Calculated properties

Within HSE06 ΔSCF on r2SCAN+rVV10 geometries, a surface Ga atom (bonded to 4 O, and to O of the adsorbate; 2.2 Å below the adsorbate-free surface's top heavy atom) beside intact adsorbed MoO2Cl2 on pristine surface of amorphous InGaZnO₄ (adsorption density 0.86 nm⁻²) (remark: its lab check passed, but had no case like this; one small patch, and a learned potential made the glass; partly dissociated, with a bond stretched by over 18%; at best metastable, as a reacted form is lower) is found to have a core-level Ga 2p3/2 binding-energy shift (relative to the substrate's own line) of 0.63 eV.